First-principles data

Crystal & Symmetry & Case & Functional & Remark & Result \\
\hline
Sc2Sr2O5 & C2/m & - & r2SCAN meta-GGA & - & conduction-band effective mass 0.80 mₑ \\
Sn2Ag2Ca & Fmmm & - & HSE06 hybrid DFT & - & density of states N(E) averaged over approximately EF ± 0.4 eV 0.319 states/eV per atom \\
RuZr2Si2 & Immm & -0.5% uniaxial strain parallel to [001] & r2SCAN meta-GGA & - & distance from Si to its farthest first-shell neighbor 2.417 Å; strain averaged over the two transverse directions 0.099 % \\
Cu8Ru & I4/mmm & P = 12 GPa & DFT (PBEsol) & - & density of states N(E) averaged over approximately EF ± 0.2 eV 0.643 states/eV per atom \\
GaCa3AsO3 & P63/mmc & - & r2SCAN+D4 & - & volume per atom 20 Å^3/atom \\
GaRb2F5 & P4/mmm & - & AK13 & doubtful & directionally averaged hole effective mass (harmonic mean) 7.586 mₑ \\
Au5Ca & P6/mmm & - & r2SCAN meta-GGA & - & density of states N(E) averaged over approximately EF ± 0.2 eV 0.302 states/eV per atom; ħω_p (directional average) 6.525 eV; ωp (basal plane) 5.388 eV; c-axis Drude plasma frequency 8.347 eV; ⟨ρλ⟩ (orientational average) 12.58 10⁻¹⁶ Ω m²; ρ0λ within the basal plane 17.33 10⁻¹⁶ Ω m² \\
Ru3TiSc2Si3 & Amm2 & - & PET-MAD-S 1.6 (machine-learned potential) & - & G_Hill 95.65 GPa; E_VRH 240.1 GPa; Poisson's ratio (Hill) 0.255; longitudinal acoustic velocity (polycrystalline average) 6.694 km s⁻¹; aggregate shear-wave velocity VS 3.839 km s⁻¹; ΘD (elastic) 515.6 K \\
In4BAs2PSb2 & Cm & (001) biaxial strain, ε = -0.8% & MACE-MPA-0 (machine-learned potential) & - & volume per atom 28 Å^3/atom \\
Fr2SeS2 & Cmc21 & - & DFT (PBEsol) & doubtful & εs 9 \\
HfGeO4 & Cmmm & - & r2SCAN meta-GGA & - & formation energy -2.8 eV atom⁻¹ \\
Ga2Al3 & R-3m & - & r2SCAN meta-GGA & - & ρ0λ along c 5.552 10⁻¹⁶ Ω m² \\